Calculated properties

Q: What does r²SCAN give for monoclinic TiPd2Ag4 (C2/m, #12)?
A: The distance from titanium to the closest atom in its first coordination shell is 2.651 Å and the maximum first-shell Ti–neighbour separation r_max is 2.974 Å.

Q: What does r²SCAN give for monoclinic Ti8CdCu3 (C2/m, #12)?
A: The distance from titanium to the closest atom in its first coordination shell is 2.696 Å and the maximum first-shell Ti–neighbour separation r_max is 3.038 Å.

Task: estimate the r²SCAN+D3(BJ) result for monoclinic C5H5Cl3Ti (P21/m, #11).
Answer: distance from titanium to the closest atom in its first coordination shell 2.230 Å and maximum first-shell Ti–neighbour separation r_max 2.350 Å